DFT results

ordered InTa0.5Nb0.5P2I2, freestanding sheet, in the In2TaNbP4Br4 lattice; PBE; mean distance to the nearest neighbour 2.606 Å; height between the outermost atoms 3.401 Å; mean distance from the I site to its first shell of neighbours 3.033 Å
ordered PbS0.5Se0.5, freestanding sheet; AM05; mean in-plane Young's modulus of the sheet 49.89 N/m
Ir2PtNiSi4 (Amm2), ε_biax = -1.2% in the (010) plane; PBEsol; longest distance from Ir to its first shell of neighbours 2.505 Å; strain normal to the (010) plane 1.755 %
NiTiO3 (R3c), +1% biaxial strain in the (0001) plane; rigid-ion Morse (force field); energy relative to the unstrained cell 2.512 meV/atom; mean in-plane stress, positive in tension 3.920 GPa
Mn2NiCuSb2 (R3m), uniaxial [0001] strain of +0.8%; PBEsol; volume 17 Å³/atom
RuCo2Cu (Cm), ε_biax = +3% in the (100) plane; r2SCAN; density of states within about 0.2 eV of the Fermi level 0.807 states/eV per atom; mean Fermi velocity 3.171 10⁵ m/s; spin polarisation near the Fermi level -29.38 %; largest spin moment on one atom 2.033 μB
AgCuAl (Imm2), at 6 GPa; PBEsol; lattice constant a 2.981 Å; lattice constant b 3.191 Å; lattice constant c 8.547 Å; density 8.103 g/cm³; mean distance to the nearest neighbour 2.558 Å; shortest distance from Ag to its first shell of neighbours 2.658 Å
NaReO4 (I41/a), +2.4% biaxial strain in the (001) plane; WC; energy relative to the unstrained cell 2.228 meV/atom; mean in-plane stress, positive in tension 1.072 GPa